Co6Fe4NiPt [Fmm2] by r2SCAN (remark: doubtful: it includes the strain energy of another functional's geometry) → energy of mixing ΔE$_{mix}$ (reference states: Co$_3$Fe$_2$Ni and Co$_3$Fe$_2$Pt, both in space group Pmm2) -1.104 meV atom⁻¹